First-principles data

[DFT-r2SCAN] tetragonal rutile SnO2, niobium-on-tin substitution, net charge +1 e: radial distance R of the 4 nearest O atoms from Nb = 2.00 Å, Nb–O bond-stretching force constant (4 nearest O neighbours) = 6.4 eV/Å², Nb–O distance (5th to 6th nearest O atoms) = 2.01 Å, k_stretch(Nb–O) for the 5th–6th nearest O = 5.2 eV/Å²